| compound | symmetry | case | theory | remark | result |
|---|---|---|---|---|---|
| ordered Ga₀.₅Al₀.₅Sb | P-4m2, No. 115 | gallium-site chromium (CrGa), an ordered alloy, in the growth that favours it most, with chemical potentials relative to the elements of -0.13 eV for Cr and -0.24 eV for Ga | r2SCAN+rVV10 with HSE06 band edges | the defect may not keep this charge in a larger cell; not checked against measurements | formation energy at the VBM for charge state +1 1.60 eV |
| Al7BN8 | Cm | Cd on Al's site, an ordered alloy, on the 4b site with 4 N neighbours at a mean 1.90 Å, in the growth that favours it most, with chemical potentials relative to the elements of 0 eV for Cd and -2.23 eV for Al | r2SCAN with HSE06 band edges | the host itself is unstable; the chemical potentials are unsure; an unsure finite-size correction; not checked against measurements | formation energy at the VBM for charge state +3 1.68 eV |
| ordered AlSb₀.₁₂₅As₀.₈₇₅ | F-43m, No. 216 | aluminum-site palladium (PdAl), an ordered alloy, on the 16e site with 3 As + 1 Sb neighbours at a mean 2.49 Å, in the growth that favours it most, with chemical potentials relative to the elements of -1.31 eV for Pd and -0.54 eV for Al | r2SCAN with HSE06 band edges | a lower state may be missing; not checked against measurements | formation energy at the VBM for charge state 0 2.90 eV; formation energy at the VBM for charge state -1 3.94 eV; defect formation energy with E_F halfway between the VBM and CBM 2.90 eV |
| Si2CN4 | Aea2 | Sn on C's site, with chemical potentials relative to the elements of 0 eV for Sn and 0 eV for C | r2SCAN with HSE06 band edges | the host itself is unstable; the chemical potentials are unsure; not converged with the cell's size; an unsure finite-size correction; not checked against measurements | formation energy at the VBM for charge state +3 3.18 eV |